Formula; Space group; Method; Result; lab value
Si₇C; No. 215; GGA-PBE; "D_calc 2.472 g/cc; mean nearest-neighbour distance 2.139 Å; lattice parameter along the a axis 5.194 Å; average nearest-neighbor distance around C (CN = 4) 2.020 Å; average nearest-neighbor distance around Si (CN = 4) 2.290 Å"; -
Hf₂SrBaO₆; No. 65; GGA-PBE; "D_calc 7.813 g/cc; mean nearest-neighbour distance 2.228 Å; lattice parameter along the a axis 8.288 Å; length of lattice vector b 8.326 Å; c lattice constant 4.176 Å; average nearest-neighbor distance around Hf (CN = 5) 2.087 Å"; -
NbTaAgLiO₆; No. 146; GGA-PBEsol; "D_calc 7.026 g/cc; mean nearest-neighbour distance 1.974 Å; lattice parameter along the a axis 5.348 Å; c lattice constant 13.87 Å; average nearest-neighbor distance around Li (CN = 6) 2.204 Å; average nearest-neighbor distance around Ag (CN = 6) 2.512 Å"; -
Al₁₂Ni₂Rh₆RuIr₃; No. 42; GGA-PBE; "D_calc 8.989 g/cc; mean nearest-neighbour distance 2.563 Å; lattice parameter along the a axis 6.023 Å; length of lattice vector b 8.431 Å; c lattice constant 25.26 Å; average nearest-neighbor distance around Ru (CN = 8) 2.588 Å"; -
Ga3AlInAsSb4; Cm; r2SCAN meta-GGA; "D_calc 5.276 g/cc; mean nearest-neighbour distance 2.603 Å; lattice parameter along the a axis 14.35 Å; length of lattice vector b 4.331 Å; c lattice constant 10.63 Å; β angle of the conventional unit cell 119.5 °"; -
ordered Ba₀.₇₅Sr₀.₂₅; No. 225; GGA-PBE; "D_calc 3.405 g/cc; mean nearest-neighbour distance 4.293 Å; lattice parameter along the a axis 9.915 Å; average nearest-neighbor distance around Sr (CN = 8) 4.293 Å; average nearest-neighbor distance around Ba (CN = 8) 4.293 Å"; -
In₁₀Ta₉Hf₃; No. 12; GGA-PBE; "D_calc 12.08 g/cc; mean nearest-neighbour distance 2.889 Å; lattice parameter along the a axis 16.44 Å; length of lattice vector b 9.602 Å; c lattice constant 5.769 Å; β angle of the conventional unit cell 90.21 °"; -
tetragonal TaNaO₃; -; GGA-PBE; "D_calc 6.814 g/cc; mean nearest-neighbour distance 2.106 Å; lattice parameter along the a axis 5.548 Å; c lattice constant 3.989 Å; average nearest-neighbor distance around Ta (CN = 6) 1.996 Å"; "a = 5.508, c = 3.882 Å (tetragonal perovskite, powder, sol-gel, 50 nm crystallites, X-ray diffraction); TaNaO3 (Pnma): density = 7.127 g/cm³ (single crystal)"